Simulation summary

ordered GaTe0.5Se0.5, neutral tellurium on the gallium site (Te(Ga)) (next to 1 Ga and 3 Te) in a sheet, 36-atom cell, chemical potentials of the pure elements | DFT-PBEsol (remark: doubtful) | formation energy E_f 2.17 eV
trigonal NiCo2Si6 (space group P-3m1), neutral oxygen interstitial (O(i)), 36-atom cell, chemical potentials of the pure elements | rSCAN (remark: doubtful: it includes the strain energy of another functional's geometry) | formation energy E_f -0.49 eV
cubic cobalt sulfoantimonide (CoSbS) (space group P2_13), neutral antimony on the cobalt site (Sb(Co)), 24-atom cell, chemical potentials of the pure elements | MACE-MPA-0 (machine-learned potential) | formation energy E_f 2.61 eV
monoclinic Al3AsSb2 (space group Cm), neutral aluminum on the arsenic site (Al(As)), 30-atom cell, chemical potentials of the pure elements | DFT-PBEsol (remark: doubtful) | formation energy E_f 2.98 eV
orthorhombic ordered Sn0.5Si0.5O2 (space group Cmmm), neutral silicon vacancy (V(Si)), +1.5% biaxial strain in the (010) plane ({110} in the parent tetragonal cell), 24-atom supercell, referenced to the pure elements | MACE-MPA-0 (machine-learned potential) | formation energy E_f 12.53 eV
monoclinic Hf2ZrS4Se2 (space group C2/m), neutral selenium on the hafnium site (Se(Hf)), 27-atom cell, chemical potentials of the pure elements | rev-vdW-DF2 (remark: doubtful: it includes the strain energy of another functional's geometry) | formation energy E_f 5.42 eV
hexagonal Nb4VS8 (space group P6_3/mmc), neutral sulfur interstitial (S(i)), 26-atom cell, chemical potentials of the pure elements | DFT-PBEsol | formation energy E_f 2.45 eV
cubic ordered Ga0.75Al0.25N (space group P-43m), neutral gallium on the aluminum site (Ga(Al)), 32-atom cell, chemical potentials of the pure elements | DFT-PBE | formation energy E_f 1.82 eV